r2SCAN+rVV10 predicts that the band of the rock of CH3 bonded to N (mixed with the rock of CH3 bonded to C; the higher in wavenumber of 2 such; 2 modes per cell) at the reacting site before the step O-H* + (O)2Hf(NEtMe)2* → (O)3Hf(NEtMe)* + HNEtMe (earlier: Hf(NEtMe)4 binds at O-H and loses NEtMe as HNEtMe, then the grafted group loses NEtMe as HNEtMe to another O-H) on amorphous SiO<sub>2</sub> with a surface OH density of 4.1 nm⁻² (1.5 nm² cell) (remark: such values missed their lab check in r2SCAN+rVV10; one small patch, and a learned potential made the glass) has a harmonic wave number of the lowest-energy mode in the band of 1235 cm-1 and an ω<sub>harm</sub> (highest mode of the band) of 1240 cm-1.